First-principles data

formula	symmetry	method	formation energy [eV/atom]
Ti3NbSi8	Amm2	r2SCAN meta-GGA	-0.51
Hf2SnSiO8	I-4m2	r2SCAN meta-GGA	-2.97